LDA predicts that a neutral Y-on-La antisite (Y(La)) in Al2YLaO6 (R32) (40-atom cell, from the pure elements) (remark: doubtful: it includes the strain energy of another functional's geometry) has a formation energy of 0.08 eV.

PW91 predicts that a neutral S-on-Cd antisite (S(Cd)) (site 1 of 2) in ordered Cd0.4Zn0.6S (Cm) (30-atom cell, from the pure elements) (remark: doubtful: it includes the strain energy of another functional's geometry) has a formation energy of 3.12 eV.

GGA-PBE gives a neutral Ti-on-Sr antisite (Ti(Sr)) in Ti2CaSrO6 (I-42m) (40-atom cell, from the pure elements) (remark: doubtful: it includes the strain energy of another functional's geometry) a formation energy of 3.28 eV.

MACE-MPA-0 (machine-learned potential) gives a neutral I-on-Cl antisite (I(Cl)) in ordered CsCl0.5I0.5 (R-3m) (28-atom cell, from the pure elements) a formation energy of 0.81 eV.

rev-vdW-DF2 gives a neutral Bi vacancy (V(Bi)) (site 2 of 2) in GeBi2Se4 (R3m) (28-atom cell, from the pure elements) (remark: doubtful) a formation energy of 1.70 eV.

GGA-PBEsol predicts that a neutral Si vacancy (V(Si)) in TaHfSi (Pnma) (24-atom cell, from the pure elements) has a formation energy of 4.27 eV.

r2SCAN+D3(BJ) predicts that a neutral Br interstitial in Cs2Ge2Br3I3 (Cm) (30-atom cell, from the pure elements) (remark: doubtful: it includes the strain energy of another functional's geometry) has a formation energy of 0.40 eV.

GGA-PBE predicts that a neutral Sr vacancy in SrMg2Sb2 (P-3m1) (30-atom cell, from the pure elements) (remark: doubtful) has a formation energy of 3.98 eV.

LDA gives a neutral Zn vacancy (V(Zn)) (site 4 of 4) in ordered Mg0.2Zn0.8O (Cm) (30-atom cell, from the pure elements) (remark: doubtful: it includes the strain energy of another functional's geometry) a formation energy of 6.36 eV.

r²SCAN gives a neutral Sn vacancy (V(Sn)) in ordered Sn0.5Si0.5O2 (Cmmm) (24-atom cell, from the pure elements) a formation energy of 9.85 eV.

r²SCAN predicts that a neutral Si vacancy (V(Si)) (site 2 of 2) in ordered Sn0.25Si0.75O2 (Cmmm) (24-atom cell, from the pure elements) has a formation energy of 14.06 eV.

GGA-PBE predicts that a neutral O vacancy (V(O)) (site 2 of 2) in zinc metastannate (R32) (40-atom cell, from the pure elements) (remark: doubtful) has a formation energy of 3.09 eV.

GGA-PBEsol gives a neutral O vacancy (V(O)) (site 1 of 6) in Zn4CdMgO6 (P3m1) (36-atom cell, from the pure elements) (remark: doubtful: it includes the strain energy of another functional's geometry) a formation energy of 1.42 eV.

GGA-PBEsol predicts that a neutral Sn-on-Ni antisite (site 2 of 2) in AgCu3Ni2Sn2 (Pm) (32-atom cell, from the pure elements) (remark: doubtful) has a formation energy of 1.46 eV.

GGA-PBEsol predicts that a neutral H interstitial (H(i)) in IGZO (R3m) (28-atom cell, from the pure elements) has a formation energy of 0.94 eV.

PBE+D3(BJ) gives a neutral Al vacancy (V(Al)) (site 3 of 3) in Al3Ga3AsSb5 (P1) (24-atom cell, from the pure elements) (remark: doubtful: it includes the strain energy of another functional's geometry) a formation energy of 1.52 eV.

GGA-PBE predicts that a neutral Zn vacancy (site 2 of 3) in MgZnO2 (Cm) (36-atom cell, from the pure elements) has a formation energy of 5.62 eV.

GGA-PBEsol gives the neutral Ru self-interstitial (Ru(i)) in Ru2LaAs2 (I4/mmm) (25-atom cell, from the pure elements) a formation energy of 2.32 eV.

PET-OMat-S (machine-learned potential) gives a neutral H interstitial (H(i)) in Pd3PtGe4 (Pm) (32-atom cell, from the pure elements) a formation energy of 0.93 eV.

GGA-PBE gives a neutral Cu interstitial in MgSnBi2 (R3m) (28-atom cell, from the pure elements) a formation energy of 0.35 eV.

r²SCAN predicts that a neutral Au vacancy (V(Au)) in AgAuCa2Sb4 (P-4m2) (32-atom cell, from the pure elements) has a formation energy of 0.91 eV.

SevenNet-0 (machine-learned potential) gives a neutral Cs vacancy (V(Cs)) in cesium monoxide (R-3m) (36-atom cell, O-rich) a formation energy of 0.18 eV.

GGA-PBE gives a neutral Mg-on-Sn antisite (Mg(Sn)) in chalcopyrite SnMgP2 (32-atom cell, from the pure elements) a formation energy of 1.22 eV.

GGA-PBEsol gives a neutral Mo-on-Pt antisite in Mo6AlPt (Pm-3) (32-atom cell, from the pure elements) a formation energy of 1.11 eV.